Calculated properties

* CuZn6GaS8 (P-42m), temperature: 300, mass of: S, mass: 9.0: Boltzmann equation in PET-MAD, on a structure that the potential relaxed and DFT didn't, with S's mass set to 9 proportion of heat-carrying phonon scattering due to 4-phonon interactions at 300 K (Peierls-Boltzmann equation, machine-learning force field, one element assigned a different mass) 19.1 %, Λ50 at 300 K (phonon BTE, MLIP, mass of one element changed) 261.2 nm, κL along a at 300 K (MLIP + BTE, one element's mass changed) 16.15 W/m-K, κL along b at 300 K (BTE, MLIP, one element's mass modified) 16.15 W/m-K, phonon thermal conductivity in the c direction at 300 K from the Boltzmann transport equation using a machine-learned interatomic potential, with one element's mass altered 18.25 W/m-K
* CaGd2ThAs4 (P2/c, #13), temperature: 300, mass of: Ca, mass: 173.0: Boltzmann equation in PET-OMat, on a structure that the potential relaxed and DFT didn't, with Ca's mass set to 173 proportion of heat-carrying phonon scattering due to 4-phonon interactions at 300 K (Peierls-Boltzmann equation, machine-learning force field, one element assigned a different mass) 5.9 %, Λ50 at 300 K (phonon BTE, MLIP, mass of one element changed) 49.1 nm, κL along a at 300 K (MLIP + BTE, one element's mass changed) 5.91 W/m-K, κL along b at 300 K (BTE, MLIP, one element's mass modified) 6.17 W/m-K, phonon thermal conductivity in the c direction at 300 K from the Boltzmann transport equation using a machine-learned interatomic potential, with one element's mass altered 6.48 W/m-K